| Crystal | Symmetry | Functional | Remark | E_f [eV atom⁻¹] |
|---|---|---|---|---|
| HfZrTiSe6 | P3m1 | r2SCAN+rVV10 | doubtful: it includes the strain energy of another functional's geometry | -1.46 |